Ni₅Si₃ [Pmmn] | r²SCAN | mass density 7.27 g/cc | E_hull (compound itself excluded from the hull) 30 meV atom⁻¹ | cohesion energy 5.13 eV per atom | DOS(E_F) 0.21 per eV per atom
LiMg₄Zn₂AlTe₈ [I4̄m2] | r²SCAN | mass density 4.22 g/cc | E_hull (compound itself excluded from the hull) 42 meV atom⁻¹ | cohesion energy 2.91 eV per atom
Sr₆RhCu₅As₆ [P6̄2m] | HSE06 | mass density 5.68 g/cc | E_hull (compound itself excluded from the hull) 39 meV atom⁻¹
In₂O₃ [P3̄] | r2SCAN+rVV10 | mass density 6.61 g/cc | E_hull (compound itself excluded from the hull) 179 meV atom⁻¹ | cohesion energy 4.50 eV per atom [measured: In2O3 (Ia-3): cohesive energy = 4.49 eV per atom; In2O3 (phase not stated): density = 7.179 g/cm³ (cubic)]
CuIn₃P₂Te₂ [P4̄m2] | r2SCAN+rVV10 | mass density 5.46 g/cc | E_hull (compound itself excluded from the hull) 12 meV atom⁻¹ | cohesion energy 3.35 eV per atom
TaSb₂ [C2/m] | r²SCAN | mass density 10.33 g/cc | E_hull (compound itself excluded from the hull) -55 meV atom⁻¹ | cohesion energy 4.53 eV per atom | DOS(E_F) 0.11 per eV per atom
Hf₂ZrO₅Se [P2₁/c] | r2SCAN+rVV10 | mass density 9.07 g/cc | cohesion energy 7.47 eV per atom
WSi₂O₆ [C2/c] | r2SCAN+U | mass density 5.17 g/cc | E_hull (compound itself excluded from the hull) 74 meV atom⁻¹